process e⁻ + CH$_{3}$CF$_{2}$ → CF$_{2}$⁻ + CH$_{3}$ (DEA, gas phase), parent molecule: 1,1-difluoroethyl radical by PBE0-D3(BJ)//ωB97X-D3(BJ) (remark: not checked against measurements) => thermodynamic threshold energy at 0 K 2.49 eV
W$_{2}$C (P-31m), vacancy-mediated molybdenum diffusion, on W's site, paired with a vacancy of W by optB86b-vdW on r2SCAN geometries (remark: not checked against measurements; activation energies built on it missed their lab check) => migration energy along [001] 2.74 eV, E$_{m}$ (3D), upper bound 3.04 eV, maximum saddle-point energy of the dopant-moving jumps, with the lowest dopant–vacancy pair as zero 2.50 eV
diamond cubic Si (Fd-3m), Ga on Si's site next to Sn on Si's site, charge 0, spin 1/2, about C3v symmetry, nucleus: Si with 4 Si at 2.35 to 2.36 Å, 5.94 Å from the atom with the most spin, mean of 3 alike by r2SCAN on HSE06 geometries (remark: probably depends on the cell's size) => spin-up minus spin-down electron count in the atom's Voronoi cell 0.011 electrons
SiMe3(OH) adsorbed on α-cristobalite SiO2(101) with 4.9 single silanols per nm², coverage 0.61 per nm², intact by ωB97M-V//r2SCAN+rVV10 (remark: the same calculation in r2SCAN+rVV10 missed its lab check) => E$_{ad}$ (negative values indicate attraction to the surface) -0.89 eV